Formula	System	Theory	Remark	E_th (thermochemical, 0 K) [eV]
dissociative electron attachment to gas-phase SiF3 yielding F⁻ and SiF2	-	B2GP-PLYP-D3(BJ)//ωB97X-D3(BJ)	not checked against measurements	1.16
dissociative electron attachment to gas-phase AlCl(NH2) yielding Cl⁻ and Al(NH2)	-	r²SCAN-D4//ωB97X-D3(BJ)	not checked against measurements	0.06
the gas-phase ion-pair formation e⁻ + RuOCl4 → RuCl4⁺ + O⁻ + e⁻	-	r²SCAN-D4//ωB97X-D3(BJ)	not checked against measurements	11.36
gas-phase electron-impact dissociative ionization OsF5 + e⁻ → F⁺ + OsF4 + 2e⁻	-	PBE0-D3(BJ)//ωB97X-D3(BJ)	not checked against measurements; a ground state's spin is unsure	20.54
the gas-phase ion-pair formation e⁻ + InCl2(OPh) → InCl2⁻ + OPh⁺ + e⁻	-	B2GP-PLYP-D3(BJ)//ωB97X-D3(BJ)	not checked against measurements	7.47
the gas-phase dissociative ionization e⁻ + MoMeCl4 → MoCl4⁺ + CH3 + 2 e⁻	-	B2GP-PLYP-D3(BJ)//ωB97X-D3(BJ)	not checked against measurements	9.68
the gas-phase dissociative ionization e⁻ + (CF3CO)2O → CF3CO2 + CF3CO⁺ + 2 e⁻	parent molecule: trifluoroacetic anhydride	r²SCAN-D4//ωB97X-D3(BJ)	-	12.22
the gas-phase dissociative ionization e⁻ + CHF2CF2 → CHF2CF + F⁺ + 2 e⁻	parent molecule: 1,1,2,2-tetrafluoroethyl radical	PBE0-D3(BJ)//ωB97X-D3(BJ)	not checked against measurements	22.44
the gas-phase dissociative electron attachment e⁻ + InMe2(CH2tBu) → InMe2⁻ + CH2tBu	-	PBE0-D3(BJ)//ωB97X-D3(BJ)	not checked against measurements	1.33
gas-phase dissociative electron attachment e⁻ + MoOCl(OtBu) → MoOCl⁻ + OtBu	-	r²SCAN-D4//ωB97X-D3(BJ)	not checked against measurements; a ground state's spin is unsure	2.91
electron-induced dipolar dissociation of gaseous TeO(OH)2 into O⁻ and Te(OH)2⁺	-	ωB97M-V//ωB97X-D3(BJ)	not checked against measurements	10.92
gas-phase electron-impact dissociative ionization FeBr(CO) + e⁻ → Br⁺ + Fe(CO) + 2e⁻	-	B2GP-PLYP-D3(BJ)//ωB97X-D3(BJ)	not checked against measurements; a ground state's spin is unsure	16.04
gas-phase dissociative ionization e⁻ + Sn(OH)(dmap) → Sn(OH) + dmap⁺ (rearranged) + 2 e⁻	dmap: 1-dimethylamino-2-propoxo	PBE0-D3(BJ)//ωB97X-D3(BJ)	not checked against measurements	8.91
the gas-phase dissociative electron attachment e⁻ + Sn(vinyl)2 → Sn(vinyl) + C2H3⁻	-	B2GP-PLYP-D3(BJ)//ωB97X-D3(BJ)	not checked against measurements	2.23
gas-phase DEA channel Sr(O2CH)2 + e⁻ → Sr(O2CH) + O2CH⁻	-	r²SCAN-D4//ωB97X-D3(BJ)	not checked against measurements	2.13
gas-phase dissociative electron attachment e⁻ + Ru(CO)(PMe3) → Ru(PMe3)⁻ + CO	-	r²SCAN-D4//ωB97X-D3(BJ)	not checked against measurements; a ground state's spin is unsure	2.02
the gas-phase ion-pair formation e⁻ + AlH3(OMe2) → AlH3⁻ + Me2O⁺ + e⁻	-	ωB97M-V//ωB97X-D3(BJ)	not checked against measurements	10.44
gas-phase dissociative electron attachment e⁻ + c-C4HF7 → c-C4F7⁻ + H	parent molecule: heptafluorocyclobutane	B2GP-PLYP-D3(BJ)//ωB97X-D3(BJ)	not checked against measurements	1.05
the gas-phase dissociative ionization e⁻ + AlCl(OMe) → Al(OMe)⁺ + Cl + 2 e⁻	-	PBE0-D3(BJ)//ωB97X-D3(BJ)	not checked against measurements	11.74
gas-phase dissociative ionization e⁻ + GeCl3(NHMe) → GeCl2(NHMe)⁺ + Cl + 2 e⁻	-	ωB97M-V//ωB97X-D3(BJ)	not checked against measurements	11.31
the gas-phase dissociative electron attachment e⁻ + GaMe(OH2) → Ga(OH2)⁻ (as loosely held pieces) + CH3	-	B2GP-PLYP-D3(BJ)//ωB97X-D3(BJ)	not checked against measurements	2.27
SiClI⁺ formation from gas-phase SiHClI (e⁻ + SiHClI → SiClI⁺ + H + 2e⁻)	-	ωB97M-V//ωB97X-D3(BJ)	not checked against measurements	11.05
gas-phase electron-impact dissociative ionization NiOBr + e⁻ → O⁺ + NiBr + 2e⁻	-	CCSD(T)//ωB97X-D3(BJ)	not checked against measurements	16.95
the gas-phase dissociative ionization e⁻ + AlCpCl → AlCp + Cl⁺ + 2 e⁻	-	PBE0-D3(BJ)//ωB97X-D3(BJ)	not checked against measurements	15.85